Compound & Method & Remark & d(Ti–C) at the transition state for the bond being cleaved [Å] & Absolute value of the transition-state imaginary frequency, frozen slab [cm^-1] & net charge on the adsorbate at the saddle point (Bader partitioning) [e] & ΔZPE‡ (forward) [eV] \\
\hline
reaction TiCp2* → Ti(Cp)* + (Cp)* on Si-terminated C54-TiSi2(111) & rev-vdW-DF2 & DFT didn't follow the whole path & 2.38 & 34 & 0.42 & -0.05 \\
reaction Ti(CH3NCH2)(N(CH3)2)* → Ti(N(CH3)2)* + CH3NCH2* on N/Ti-terminated TiN(100) & rev-vdW-DF2 & - & 3.26 & 70 & -0.08 & -0.01 \\